Calculated properties

r²SCAN+rVV10 run on α-cristobalite SiO2(101) with 4.9 Q³ silanols/nm², O atom (in C4H9AlO; bonded to C and Al; accepting an H bond from O) of the adsorbed product of the step O-AlMe(OiPr)* + H → O-Al(OiPr)(CH2)* + H2 (earlier: AlMe2(OiPr) monomer binds at O-H and loses Me as CH4), adsorption density 0.61 nm⁻² (remark: the product may have lower forms) finished: d(O–C) = 1.43 angstrom, d(O–Al) = 1.73 angstrom, H-bond distance as acceptor, measured to the H on the donor O = 1.59 angstrom, Δz above the uppermost heavy atom of the adsorbate-free surface = 1.2 angstrom
r²SCAN+rVV10 run on gaseous tris(acetylacetonato)aluminium (Al(acac)3), O atom (bonded to C and Al; one of 6 alike), isolated-molecule calculation finished: d(O–C) = 1.27 angstrom, d(O–Al) = 1.88 angstrom
r²SCAN+rVV10 run on bare Ir(111), O atom (in C4O4W; bonded to C; one of 4 alike) of the adsorbed product of the step W(CO)5* → W(CO)4* + CO* (earlier: W(CO)6 dissociates at its bond to CO), coverage 0.98 per nm² (remark: the product may have lower forms) finished: d(O–C) = 1.15 angstrom, Δz above the uppermost heavy atom of the adsorbate-free surface = 3.1 angstrom
r²SCAN+rVV10 run on Ru(0001) with a quarter monolayer of atomic oxygen adsorbed at hcp hollows in a (2×2) arrangement, O atom (in CO; bonded to C) of reacted COS (split into CO (on Ru) and S (on Ru)), adsorption density 0.99 nm⁻² (remark: other products may be lower) finished: d(O–C) = 1.15 angstrom, Δz above the uppermost heavy atom of the adsorbate-free surface = 1.9 angstrom
r²SCAN+rVV10 run on Si(100)-(2×1) slab with one OH at the same end of every dimer in a row and one H at the opposite end, O atom (in a molecule with no bond to the surface; bonded to C; accepting an H bond from O) of intact adsorbed HCOOH, adsorption density 0.85 nm⁻² (remark: at best metastable, as a reacted form is lower) finished: d(O–C) = 1.22 angstrom, H-bond distance as acceptor, measured to the H on the donor O = 1.77 angstrom, Δz above the uppermost heavy atom of the adsorbate-free surface = 0.2 angstrom
PBEsol at r²SCAN's lattice run on 4H-carborundum, O interstitial next to substitutional Ti on the Si site, 4H, q = 0, Cs symmetry (remark: the structure may be metastable in r2SCAN) finished: O–C bond length at the defect = 1.398 angstrom
r²SCAN+rVV10 run on gaseous acetic acid (AcOH), O atom (bonded to C), isolated-molecule calculation finished: d(O–C) = 1.20 angstrom
r²SCAN+rVV10 run on amorphous Al2O3 with a surface OH density of 7.2 nm⁻², O atom (bonded to C, and to Al of the surface; accepting an H bond from O) of intact adsorbed acetylacetone (enol), adsorption density 0.90 nm⁻² (remark: one small patch, and a learned potential made the glass; the surface is metastable, as it has a lower form) finished: d(O–C) = 1.29 angstrom, O–Al(surf) bond length = 1.96 angstrom, H-bond distance as acceptor, measured to the H on the donor O = 1.58 angstrom, Δz above the uppermost heavy atom of the adsorbate-free surface = -0.1 angstrom
r²SCAN+rVV10 run on amorphous Si3N4 with 4.3 NH2 and 4.3 NH per nm², O atom (in CO2; bonded to C, and to Si of the surface) of reacted CO2 (turned into CH2NO2 (with NH2 from the slab, on Si)), coverage 0.86 per nm² (remark: one small patch, and a learned potential made the glass; the surface is metastable, as it has a lower form; other products may be lower) finished: d(O–C) = 1.35 angstrom, O–Si(surf) bond length = 1.68 angstrom, Δz above the uppermost heavy atom of the adsorbate-free surface = -0.9 angstrom
r²SCAN+rVV10 run on O(2×1)/Mo(110) with threefold-hollow adsorption at θ_O = 0.5, O atom (in C2H5O; bonded to C, and to 3 Mo of the surface) of reacted SiMe3(OEt) (split into C3H9Si (on O) and C2H5O (on Mo)), adsorption density 0.89 nm⁻² (remark: other products may be lower) finished: d(O–C) = 1.45 angstrom, length of the shortest bond from oxygen to surface molybdenum = 2.11 angstrom, longest O–Mo(surf) bond length = 2.22 angstrom, Δz above the uppermost heavy atom of the adsorbate-free surface = 0.3 angstrom
r²SCAN+rVV10 run on clean CoSi2(111) with the surface stacking sequence Si/Co/Si, O atom (bonded to C; one of 5 alike) of intact adsorbed Mo(CO)6, adsorption density 0.91 nm⁻² (remark: at best metastable, as a reacted form is lower) finished: d(O–C) = 1.14 angstrom, Δz above the uppermost heavy atom of the adsorbate-free surface = 3.3 angstrom
r²SCAN+rVV10 run on clean W(110), O atom (in C5O5W; bonded to C, and to 2 W of the surface) of reacted W(CO)6 (split into C5O5W (on W) and CO (on W)), adsorption density 0.88 nm⁻² (remark: other products may be lower) finished: d(O–C) = 1.38 angstrom, length of the shortest bond from oxygen to surface tungsten = 2.11 angstrom, longest O–W(surf) bond length = 2.26 angstrom, Δz above the uppermost heavy atom of the adsorbate-free surface = 1.7 angstrom